Simulation summary

substitutional Cu on the Ni sublattice at the Σ7 (321)/[-111] STGB in CsCl-type NiAl (solute on the Ni site 0.6 Å away from the interface plane, boundary area of 0.92 nm² per solute atom) was studied in DFT (r2SCAN) (remark: not checked against measurements), where its energy of the segregated solute minus that of the solute on a substitutional site in bulk NiAl equals -0.02 eV.